DFT results

SnSi6C2Ge5 (space group #160); DFT-PBEsol; bulk modulus 91 GPa
MgHg2Se2Te (space group #8); PET-OMat-S (machine-learned potential); bulk modulus 39 GPa
Ca4Sn2Se5S (space group #5); PET-OMAD-S (machine-learned potential); bulk modulus 52 GPa
TaWCoRu5 (space group #71); hybrid DFT (HSE06); bulk modulus 325 GPa
Ti4NiCu (space group P4/mmm); EAM (force field) (remark: doubtful: it relaxed to a cell whose proportions differ from the given one's by over 8%); bulk modulus 114 GPa
Sc2Ni5RhB4 (space group Cmmm); hybrid DFT (HSE06); bulk modulus 221 GPa
SrCa5S2Se4 (space group #12); DFT-PBEsol; bulk modulus 54 GPa
MgZnSe2 (space group #8); PET-OMat-S (machine-learned potential); bulk modulus 50 GPa
strontium aluminum tantalate (Sr2AlTaO6) (space group #12); MACE-MPA-0 (machine-learned potential); bulk modulus 161 GPa
InSi (space group Cmcm); DFT-PBEsol; bulk modulus 60 GPa
AgAu2Cu5 (space group Cmmm); PET-MAD-S 1.6 (machine-learned potential); bulk modulus 131 GPa
Pt6GaSb (space group Fm-3m); PET-OMat-S (machine-learned potential); bulk modulus 195 GPa
BaLiIn3 (space group #119); DFT (r2SCAN); bulk modulus 35 GPa
Zr3Co4Ge4 (space group #71); DFT-PBEsol; bulk modulus 181 GPa
BaLaSc2O6 (space group #225); DFT-PBEsol; bulk modulus 148 GPa
SnGeSi8 (space group #160); DFT-PBEsol; bulk modulus 82 GPa
Ti2Ru3Ga (space group #123); DFT-PBEsol; bulk modulus 233 GPa
Pt7Zn (space group Fm-3m); GFN1-xTB (tight binding); bulk modulus 176 GPa
MgCd3Se2Te2 (space group #35); PET-OMAD-S (machine-learned potential); bulk modulus 43 GPa
Cu2YBiO6 (space group R3); DFT-PBEsol; bulk modulus 132 GPa
VWAuPt (space group Pmmm); DFT-PBEsol; bulk modulus 265 GPa
Ti2FeZn3 (space group #166); DFT-PBEsol (remark: doubtful); bulk modulus 129 GPa
Cr2In (space group #139); hybrid DFT (HSE06); bulk modulus 178 GPa
MgRuIrAl (space group F-43m); DFT-PBEsol; bulk modulus 190 GPa